Calculated properties

| Crystal | Symmetry | System | Method | Remark | Result |
|---|---|---|---|---|---|
| Ir6 Mn1 Ti1 | No. 187 | - | WC | - | mean density of states in a window of roughly ±0.2 eV centred on EF 0.758 states/eV per atom; DOS spin polarization near EF 38.68 %; max. atomic spin moment ms 1.893 Bohr magnetons |
| Mg3La3Pt2Pd | P-62m | -0.5% biaxial strain in the (0001) plane | SCAN | - | mean density of states in a window of roughly ±0.2 eV centred on EF 0.732 states/eV per atom |
| Au1 Pd4 Y1 | No. 216 | - | rev-vdW-DF2+U+SOC | doubtful | mean density of states in a window of roughly ±0.2 eV centred on EF 0.608 states/eV per atom |
| Al2 La1 Pt4 | No. 139 | - | BEEF-vdW | - | mean density of states in a window of roughly ±0.2 eV centred on EF 0.403 states/eV per atom |
| Ge2 Nb2 Si1 Ti3 Zr1 | No. 38 | - | PBEsol | - | mean density of states in a window of roughly ±0.2 eV centred on EF 0.355 states/eV per atom |
| S3 Sc4 | No. 65 | - | PBEsol | - | mean density of states in a window of roughly ±0.2 eV centred on EF 0.463 states/eV per atom |
| Ta5Rh | Cmmm | +3% uniaxial strain along [100], other dimensions held | BEEF-vdW | doubtful: the average over energy may be far from the value at the Fermi level itself, and can even change the other way | mean density of states in a window of roughly ±0.2 eV centred on EF 0.797 states/eV per atom |
| Ag1 Au4 In1 Sn2 | No. 25 | - | PBEsol | - | mean density of states in a window of roughly ±0.2 eV centred on EF 0.311 states/eV per atom |
| Gd2 O2 Sb1 | No. 139 | - | PBEsol | - | mean density of states in a window of roughly ±0.2 eV centred on EF 0.146 states/eV per atom; DOS spin polarization near EF -6.55 %; max. atomic spin moment ms 6.769 Bohr magnetons |
| TaNbPt | Fmmm | on the lattice of TaNbNi | r2SCAN-L | - | mean density of states in a window of roughly ±0.2 eV centred on EF 0.812 states/eV per atom |
| Ga6 K1 | No. 221 | - | N12 | doubtful | mean density of states in a window of roughly ±0.2 eV centred on EF 0.368 states/eV per atom |
| Ag1 Pd1 Sn1 | No. 216 | using the AgAuSn cell parameters | PBEsol | - | mean density of states in a window of roughly ±0.2 eV centred on EF 0.463 states/eV per atom; mean Fermi velocity ⟨vF⟩ 9.536 10⁵ m/s; isotropic shear modulus μ (Hill approximation) 8.40 GPa; modulus of elasticity (Hill average) 24.20 GPa; elastic constant C11 76.49 GPa; elastic constant C12 62.71 GPa |
| SrMnCdP | P4/nmm | on the lattice of SrMnZnP | PBEsol | - | mean density of states in a window of roughly ±0.2 eV centred on EF 0.529 states/eV per atom; DOS spin polarization near EF -7.72 %; max. atomic spin moment ms 1.386 Bohr magnetons |
| Co3 Fe3 Mn1 Pt1 | No. 25 | +2.4% biaxial (010) strain at constant perpendicular cell length | BEEF-vdW | - | mean density of states in a window of roughly ±0.2 eV centred on EF 0.826 states/eV per atom; DOS spin polarization near EF -52.53 %; max. atomic spin moment ms 3.152 Bohr magnetons; strain-induced change in total energy 16.32 meV/atom; average in-plane stress (tensile positive) 8.345 GPa |
| A15 V3Ni | - | using the V3Ir cell parameters | PBEsol | - | mean density of states in a window of roughly ±0.2 eV centred on EF 1.600 states/eV per atom |
| Ag3 Cu3 In2 | No. 166 | -1.5% (10-10) biaxial strain | PBEsol | doubtful: the k-mesh, or the interpolation on it, may be too coarse | mean density of states in a window of roughly ±0.2 eV centred on EF 0.295 states/eV per atom |